Calculated properties

compound	space group	case	measured	method	remark	result
trigonal VPt₂S₂Se₄	P3m1, No. 156	magnetic moments reversed on every other (101̄0) plane	-	rev-vdW-DF2	-	magnetic moment 0.0 μB/atom
tetragonal Ba₂MgZnN	P4/mmm, No. 123	-	-	PBEsol	-	calculated band gap 0.0 eV
C7H7NO3S	P-1	at 4 GPa	-	GW (G₀W₀@r²SCAN)	-	calculated smallest direct gap 3.934 eV
orthorhombic VMnIrNi	Pmmm, No. 47	-	-	LDA	doubtful	magnetocrystalline anisotropy (positive for an easy axis) -0.042 meV/atom; magnetocrystalline anisotropy per volume (positive for an easy axis) -0.577 MJ/m³
hexagonal InCuGa₂O₄	P6̄m2, No. 187	-	-	r2SCAN	-	lattice constant a 2.986 Å; lattice constant c 12.28 Å; density 6.690 g/cm³; mean distance to the nearest neighbour 1.977 Å
Ti2ReIr2CoAl2	P-4m2	-	-	PBEsol	-	elastic constant C13 169.5 GPa; elastic constant C33 361.3 GPa; elastic constant C44 131.2 GPa; Poisson's ratio (Hill average) 0.282; longitudinal speed of sound in a polycrystal 5.761 km/s; transverse speed of sound in a polycrystal 3.173 km/s
monoclinic Zr₂Fe₂Cu	C2/c, No. 15	-	-	PET-OMat-S (machine-learned potential)	-	lowest optical phonon at the zone centre (negative if imaginary) 85.83 cm⁻¹
rhombohedral Al₂PAs	R3m, No. 160	-	-	LDA	-	formation energy -0.5 eV/atom
hexagonal LaPdPb	P6̄m2, No. 187	-	-	SCAN+rVV10	-	calculated band gap 0.0 eV
tetragonal Pt₂Pd₈MgInGe₂	I4/mmm, No. 139	under biaxial strain of +2.4% in the (001) plane	-	PBEsol	-	density of states within about 0.4 eV of the Fermi level 0.615 states/eV per atom; energy relative to the unstrained cell 8.020 meV/atom; mean in-plane stress, positive in tension 3.545 GPa
CaCu2Sn2	I4/mmm	-	-	SevenNet-0 (machine-learned potential)	-	volume 22 Å³/atom
trigonal Ga₈TeSe₄S₃	P3m1, No. 156	under biaxial strain of -2.4% in the (0001) plane	-	HSE06+D3	-	volume 24 Å³/atom
monoclinic C₆H₆S₆	P2₁/c, No. 14	under 4.5 GPa	-	vdW-DF-cx	-	electron effective mass 1.36 m_e
monoclinic BaSrIn₄O₈	Pm, No. 6	under 12 GPa	-	DD-RSH-CAM	-	calculated band gap 5.2 eV
tetragonal Hf₄CoNi₃Ge₄	I4̄2m, No. 121	under biaxial strain of -2% in the (001) plane	-	r2SCAN	-	volume 15 Å³/atom
monoclinic Na₂PbZn₂S₄	C2/m, No. 12	-	-	PBEsol	-	volume 23 Å³/atom
monoclinic Y₆As₂P₃Te	C2/m, No. 12	with the lattice vectors of La₆As₂P₃Te	-	PBEsol	-	mean distance to the nearest neighbour 2.952 Å; mean distance from the Y site to its 6 nearest neighbours 3.048 Å
trigonal Al₃Cu₃SeS₅	P31m, No. 157	-	-	HISS	-	calculated smallest direct gap 2.893 eV; hole mass (harmonic mean over directions) 0.977 m_e
CsCl-type NpAs	Pm-3m	-	-	PET-OMat-S (machine-learned potential)	-	shear modulus (Hill average) 13.46 GPa; Young's modulus (Hill average) 38.41 GPa; Poisson's ratio (Hill average) 0.427; longitudinal speed of sound in a polycrystal 2.952 km/s; transverse speed of sound in a polycrystal 1.056 km/s; elastic Debye temperature 128.6 K
Bi4Ge3O12	I4/mmm	+3% uniaxial strain along [110]	Bi4Ge3O12 (I-43d): refractive index 2.15 (undoped)	rev-vdW-DF2	-	onset of strong absorption (10 per μm) 3.535 eV; reflectance at 589 nm 22.48 %; refractive index at 589 nm 2.802; extinction coefficient at 589 nm 0.051; refractive index at 193 nm 2.367; extinction coefficient at 193 nm 2.013
tetragonal Li₃MgCr₂Pd₁₈	I4mm, No. 107	-	-	PBEsol	not the ground state	formation energy -0.2 eV/atom
rhombohedral Pb₃SnSe₂Te₂	R3m, No. 160	-	-	r2SCAN	-	electron effective mass 0.14 m_e
cubic Cs₂PdH₆	Fm3̄m, No. 225	-	-	PBEsol	-	calculated band gap 3.3 eV
tetragonal AgGaTe₂	I4̄2d, No. 122	+1% [110] uniaxial strain, lateral dimensions fixed	-	CHGNet 0.3.0 (machine-learned potential)	doubtful: it relaxed to a cell whose proportions differ from the given one's by over 8%	energy relative to the unstrained cell 0.481 meV/atom; uniaxial stress, positive in tension 0.500 GPa